Calculated properties

amorphous SiO2 with 4.1 OH per nm², C atom (in a molecule with no bond to the surface; bonded to 2 H, O and C) of intact adsorbed SiMe3(OEt), coverage 0.69 per nm² / HSE06 ΔSCF on r2SCAN+rVV10 geometries (remark: its lab check passed, but had no case like this; one small patch, and a learned potential made the glass; the surface is metastable, as it has a lower form) / binding energy E_b of the carbon 1s level with respect to the vacuum level of the surface without adsorbates (calibrated to one measured line) 292.02 eV
Si [P6_3/mmc, no. 194], extrinsic stacking fault (ESF) on (0001) / r2SCAN / dilatation normal to the fault plane -0.074 angstrom
reaction Ru(cymene)(chd)* → Ru(chd)* + cymene* on Ru(0001) precovered with 0.6 cymene per nm², 1.59 nm² cell, chd: 1,3-cyclohexadiene, cymene: p-cymene / harmonic transition-state theory on rev-vdW-DF2 (remark: this method missed its lab check on clean surfaces' barriers; the barrier may be too high, as the path starts above the reactants' lowest state; any barrier to entering the layer is left out; may be too fast, as any rise to the separated fragments isn't counted) / log10 of the reactive sticking coefficient at 300 °C, neglecting site blocking by the layer -0.3
elementary step MoCl4* + H* → MoCl3* + HCl* on Mo(321) / r2SCAN+rVV10//rev-vdW-DF2 (remark: the same calculation in rev-vdW-DF2 missed its lab check; probably too high; only an estimate, as no saddle converged; a reactant or product has no intact minimum) / E_act vs. separately adsorbed reactants 3.14 eV
alpha-Al2O3, magnesium-hydrogen pair (Mg_Al–H_i), most favourable atomic arrangement for each defect charge / HSE06 (remark: not checked against measurements) / transition level (2+/0) above E_v 0.42 eV / shift per unit pressure of the (+2/0) defect level measured from the valence band edge, E_T − E_V -12 meV/GPa / ∂(E_CBM − ε(+2/0))/∂P 63 meV/GPa
non-crystalline InGaZnO4, O atom (bonded to 2 Ga and 1 Zn; 2.71 Å from the defect) at interstitial H (charge +1; as a hydroxyl; nearest metals Zn at 2.3 Å, Zn at 2.6 Å, Zn at 2.6 Å, Zn at 2.7 Å and Ga at 2.8 Å) / r2SCAN (remark: such values missed their lab check; a learned potential made the glass) / ¹⁷O quadrupolar coupling constant C_Q 5.22 MHz / asymmetry parameter η of the electric field gradient tensor 0.80
initially bare wurtzite ZnO(10-10), after replacing 1.5 O per nm² by 2 Br each, reaction O(surface) + Br2(g) → 2 Br(surface) + 1/2 O2(g), 1.34 nm² cell / r2SCAN+rVV10 (remark: not checked against measurements) / average reaction energy from zero to this coverage -1.36 eV
a free-standing (001) film of 4 cation layers cut from tetragonal (P42/nmc) Hf0.5Zr0.5O2, indexed on a 3.6 × 3.6 × 5.2 Å cell, Hf and Zr in alternate planes, with 2 × (O replaced by 2 F) on each face per 26 Å² cell / r2SCAN+rVV10 (remark: not checked against measurements) / total energy of the corresponding bulk phase relative to the bulk m-phase (P21/c) 94.5 meV per cation
Si–C bond cleavage in the SiC or SiCO cluster model Si(OH)3-CH2SiH3 by HF in aqueous solution, 1 further explicit water, etchant at 1 mol/L, dissociative path / PBE0-D3(BJ)/SMD//B3LYP-D4 (remark: this method missed its lab check) / Gibbs free energy barrier at 25 °C (largest rise from the reactants or any preceding minimum) 157.5 kJ mol⁻¹ / log10 of the pseudo-first-order Eyring rate constant per bond in s⁻¹ at 25 °C and 1 mol/L etchant -14.8
porous OSG low-k dielectric (SiCOH) with Si:CH3 = 3:2 (represented by Si27C18O45H54), reaction Si-O + HF → Si-F + H-O of one molecule with one Si-O bond, one site picked for a low-lying TS, d(Si–O) = 1.64 Å, ∠Si–O–Si = 128°, attacked Si bound to 3 O + 1 C, leaving O to 2 Si / r2SCAN on r2SCAN+rVV10 geometries (remark: not checked against measurements; the glass is a bond-switching model) / energy of the unreacted molecule adjacent to the bond vs. the isolated molecule and guest-free glass -0.27 eV
GaAl7N8 [Cm], Ti on Ga's site, an ordered alloy / G0W0@r2SCAN + r2SCAN relaxation energies (remark: less sure for a partly filled d or f shell; the host's gap may be too narrow; not converged with the cell's size; not checked against measurements) / donor level (+/0) above E_v 4.00 eV
gas-phase abstraction Ti(N(CH3)2)3Cp + H → Ti(CH3NCH2)(N(CH3)2)2Cp + H2 / ωB97M-V//ωB97X-D3(BJ) (remark: this method missed its lab check on activation energies) / ΔH‡(298 K) relative to separated reactants on the doublet surface 6.7 kJ mol⁻¹
CuO(cod) adsorbed on Cu(111), cod: 1,5-cyclooctadiene / rev-vdW-DF2 / net adsorbate charge (Bader partitioning of the electron density) -0.46 e / work function shift on adsorption at 1 adsorbate per 1.41 nm² -1.04 eV / ω_max of the adsorbate (harmonic) 3031 1/cm
clean (100) facet of the cubic polymorph of TaN (distorted structure), surface Ta atom (bonded to 5 N, and to Cl of the adsorbate; 0.6 Å below the adsorbate-free surface's top heavy atom; one of 3 alike) beside reacted SiHCl3 (split into Cl2HSi (on Ta) and Cl (on Ta)), adsorption density 0.65 nm⁻² / PBEsol ΔSCF on r2SCAN+rVV10 geometries (remark: its lab check passed, but had no case like this; the thin slab distorts; the surface is metastable, as it has a lower form; the slab is probably too thin, so it may be 0.4 eV off; its calibration, in a metal, may not carry over; other products may be lower) / tantalum 4f7/2 electron binding energy below the Fermi level after calibration against a single experimental peak 23.85 eV
sinoite (Si2N2O), chromium atom occupying a silicon lattice site (Cr_Si), most favourable atomic arrangement for each defect charge / DD-r2SCAN (remark: not checked against measurements) / defect relaxation volume for q = 0 5.2 Å³
acid–base equilibrium [Sc(OH)(H2O)5]²⁺ ⇌ H⁺ + [Sc(OH)2(H2O)4]⁺ in aqueous medium / DLPNO-CCSD(T)/CBS//B3LYP-D4 plus ωB97M-V/SMD solvation with no outer waters and a literature proton hydration energy (remark: the same calculation in ωB97M-V/SMD missed its lab check; the method's mean absolute error on like measurements is 4.4 log units; a structure keeps a stray imaginary mode) / dissociation constant (pKa, 25 °C) 5.0
reaction cod* → cyclo[CH2CH2CHCHCH2CHCHCH]* + H* on Si-terminated PtSi(011) (axes b < a < c), cod: 1,5-cyclooctadiene / r2SCAN+rVV10//rev-vdW-DF2 (remark: not checked against measurements; the surface itself rearranges) / energy change of the surface reaction, each species adsorbed on its own -0.61 eV
pair of Mg and Hf atoms, each substituting for Al, at the 180° domain wall on the (21-30) plane of wurtzite AlN, kinked IDB*, kink spacing 2½ cells, migrating by kink motion, charge state 0, defect at fractional coordinates (0.333, 0.667, 0) and (-0.333, 0.333, -0.5) of the nonpolar parent cell, one defect per 82 Å² of wall / PBEsol on r2SCAN+rVV10 geometries (remark: not checked against measurements) / trapping energy of the defect at the domain wall, positive if attractive 0.052 eV / absolute energy difference between the two domains 0.079 eV
monoclinic HfO2 [P2_1/c, no. 14], molybdenum atom occupying a hafnium lattice site (Mo_Hf), q = +2 / r2SCAN / 4th shortest Mo–O interatomic distance 2.01 angstrom / spring constant along the line from molybdenum to the 4th closest oxygen atom 5.6 eV/Å² / 5th shortest Mo–O interatomic distance 2.04 angstrom / spring constant along the line from molybdenum to the 5th closest oxygen atom 3.9 eV/Å² / 6th shortest Mo–O interatomic distance 2.17 angstrom / spring constant along the line from molybdenum to the 6th closest oxygen atom 0.7 eV/Å²
4H-SiC [P63mc], interstitial H, 4H polytype, charge -1, no free-carrier scattering, 1e20 defects/cm³ / HSE06 (partly with r2SCAN force constants) + T-matrix and Boltzmann transport (remark: the same calculation in r2SCAN missed its lab check on dopants that give free carriers; the defect's scattering is probably a little low) / average rate of phonon scattering by defects at 2 THz from bond-stiffness changes alone 0.12 ns⁻¹ / average rate of phonon scattering by defects at 3 THz from bond-stiffness changes alone 0.67 ns⁻¹ / average rate of phonon scattering by defects at 4 THz from bond-stiffness changes alone 2.6 ns⁻¹ / average rate of phonon scattering by defects at 6 THz from bond-stiffness changes alone 46 ns⁻¹ / average rate of phonon scattering by defects at 8 THz from bond-stiffness changes alone 130 ns⁻¹ / average rate of phonon scattering by defects at 12 THz from bond-stiffness changes alone 47 ns⁻¹
gas-phase dissociative ionization e⁻ + MgH(NHMe) → MgH + NHMe⁺ (rearranged) + 2 e⁻ / CCSD(T)//ωB97X-D3(BJ) (remark: not checked against measurements) / 0 K thermochemical threshold energy 9.24 eV
amorphous oxide of In and Ga in the atomic ratio 1:2, Ga atom (bonded to 4 O at 1.83 to 1.96 Å) (the lower in coupling of 2 such), quenched sample no. 2, free of defects / LAK on r2SCAN geometries (remark: such values missed their lab check; a learned potential made the glass) / ⁷¹Ga NMR quadrupolar coupling parameter C_Q 20.7 MHz
a 3-atom Mn cluster on bare TiN(111), ending in Ti, lowest form found, unreacted with the surface / r2SCAN+rVV10 (remark: this method missed its lab check; the slab's magnetism may be an artefact) / energy gain per atom on clustering of isolated adatoms (positive if clustering is favorable) 0.28 eV / detachment energy of one atom to an isolated adatom 0.91 eV / average energy per atom needed to remove all atoms of the cluster from the surface to vacuum as free atoms 3.34 eV
gaseous OsH2⁻, quartet, anion of: osmium dihydride / r2SCAN-D4//ωB97X-D3(BJ) / relative electronic energy of the doublet state (quartet = 0) 0.27 eV